Computed values

Task: estimate the r²SCAN+U+rVV10 result for monoclinic Mn2MoO4 (C2/c).
Answer: stabilization energy of the best altermagnetic state over the best non-altermagnetic state 24.3 meV per magnetic atom, avg. altermagnetic splitting ΔE_avg 0.049 eV and maximum altermagnetic spin splitting 0.33 eV

Task: estimate the PBE result for orthorhombic La2HfO5 (Cmcm).
Answer: magnetic moment 0.0 μB per atom

Q: What does r2SCAN give for hexagonal ScZnGa (P-6m2)?
A: The magnetic moment is 0.0 μB per atom.

Task: estimate the r²SCAN+U result for rhombohedral La3CuMn4O12 (R32).
Answer: atomic volume 11 Å³/atom

Task: estimate the r²SCAN+rVV10 result for rhombohedral KC4N3 (R3m).
Answer: enthalpy of formation -0.1 eV atom⁻¹

Q: What does r2SCAN give for orthorhombic perovskite GdRhO3?
A: The enthalpy of formation is -2.4 eV atom⁻¹.

Task: estimate the r²SCAN+rVV10 result for orthorhombic Ag2Hg3S4 (Pban).
Answer: enthalpy of formation -0.1 eV atom⁻¹

Task: estimate the r²SCAN+U+rVV10 result for monoclinic NaCaMnF6 (P21) (remark: the magnetic order is undecided).
Answer: magnetic moment 0.0 μB per atom

Q: What does r²SCAN+rVV10 give for orthorhombic CdGeSeBr2 (Cmcm)?
A: The magnetic moment is 0.0 μB per atom.

Task: estimate the r2SCAN result for hexagonal ZrPdAl (P-62m).
Answer: magnetic moment 0.0 μB per atom

Q: What does GW (G0W0@r²SCAN) give for hexagonal Sc2TiO2S2 (P63/mmc)?
A: The computed energy band gap is 0.8 eV.

Task: estimate the PBE result for tetragonal MgMnTe2 (I-42d).
Answer: magnetic moment 0.0 μB per atom

Task: estimate the r²SCAN+rVV10 result for orthorhombic NbNS (Pmmn).
Answer: magnetic moment 0.0 μB per atom

Task: estimate the PBE result for trigonal TiMnSb2 (P-3m1).
Answer: maximum local magnetic moment 3.31 μB, μ0M 0.50 T, absolute value of the spin polarization at EF 16 % and energy of the lowest non-ferromagnetic order relative to the ferromagnetic state 29 meV per magnetic atom

Task: estimate the r2SCAN result for tetragonal Rb2MnBr4 (I4/mmm).
Answer: enthalpy of formation -1.7 eV atom⁻¹

Task: estimate the r2SCAN result for YCuAl2 (R-3m).
Answer: atomic volume 18 Å³/atom

Task: estimate the r²SCAN+U result for orthorhombic Sr9FeO10 (Pmmm).
Answer: magnetic moment 0.0 μB per atom

Task: estimate the r2SCAN result for triclinic NaSi2O4(OH) (P1).
Answer: r2SCAN electronic dielectric constant 2.21

Q: What does r²SCAN+rVV10 give for triclinic Eu3SnI8 (P1)?
A: The enthalpy of formation is -1.5 eV atom⁻¹.

Q: What does PBE give for LaIr2AlSi (I4mm)?
A: The crystal density is 10.40 g/cm^3, the energy relative to competing phases is 0 meV/atom, the crystal binding energy relative to isolated atoms is 6.34 eV atom⁻¹ and the total density of states (TDOS) at EF is 0.48 per eV per atom.

Q: What does PBE force theorem, mean field give for cubic MnCo3N (Pm-3m) (transition: Curie)?
A: The mean-field TC from force-theorem exchange parameters is 1200 K.

Q: What does HSE06 with spin-orbit coupling give for monoclinic LuHfNbO6 (Pc)?
A: The computed energy band gap is 5.0 eV.

Q: What does r²SCAN+U give for orthorhombic LiYVO4 (Pnma)?
A: The crystal density is 3.91 g/cm^3 and the energy relative to competing phases is 91 meV/atom.

Task: estimate the PBE result for rhombohedral Mn2Fe2Co5Sn (R-3m).
Answer: crystal density 8.50 g/cm^3, energy relative to competing phases 3 meV/atom, crystal binding energy relative to isolated atoms 4.65 eV atom⁻¹ and total density of states (TDOS) at EF 0.19 per eV per atom

Q: What does r²SCANh give for tetragonal GaAl2P3 (P-4m2)?
A: The magnetic moment is 0.0 μB per atom.

Task: estimate the r2SCAN result for SrAg2Sn2 (I4/mmm).
Answer: crystal density 7.00 g/cm^3, energy relative to competing phases -13 meV/atom, crystal binding energy relative to isolated atoms 3.19 eV atom⁻¹ and total density of states (TDOS) at EF 0.32 per eV per atom

Q: What does r²SCAN+rVV10 give for Na2TlGdCl6 (R-3)?
A: The atomic volume is 30 Å³/atom.

Q: What does r²SCAN+rVV10 give for monoclinic SnBr4 (P21/c)?
A: The shear elastic modulus is 5 GPa and the Young's modulus E is 13 GPa.

Task: estimate the HSE06 result for monoclinic CuAuSnTe3 (Cc).
Answer: atomic volume 31 Å³/atom

Task: estimate the r²SCAN+U result for monoclinic EuCr2O4 (P2/c).
Answer: maximum local magnetic moment 6.62 μB, μ0M 0.94 T and energy of the lowest non-ferromagnetic order relative to the ferromagnetic state -30 meV per magnetic atom

Task: estimate the r²SCAN+U result for cubic CsCoMoCl6 (F-43m).
Answer: magnetic moment 0.7 μB per atom

Q: What does PBE against the same structure give for tetragonal BaF2 (P4/nmm) (compare: structure)?
A: The E_PBE − E_PBE(lower structure in the trial's report) is 76 meV/atom.